DFT results

r2SCAN meta-GGA predicts that an In atom (with a share of the trapped electrons; neighbours O at 2.12, 2.20 and 2.20 Å; nearest metal In at 2.88 Å; 5.23 Å from the defect) at interstitial H (charge -1; as a hydroxyl; nearest metals In at 2.5 Å, Ga at 2.5 Å, Ga at 2.6 Å, Zn at 2.6 Å and In at 3.1 Å) in low-density amorphous InGaZnO4 (5.53 g/cm³) (remark: not checked against measurements; a learned potential made the glass; metals trap two of the electrons, and in HSE06 such forms are almost never as stable as charge +1; includes a lasting rearrangement of the glass; without the cell's charged background, about 0.2 eV higher per unit of positive charge; with the core hole its sign may differ) has an initial-state In 1s binding-energy shift (relative to its element's mean in the defect-free film) of 0.27 eV and an initial-state In 1s binding-energy shift (relative to the same atom without the defect) of -0.14 eV.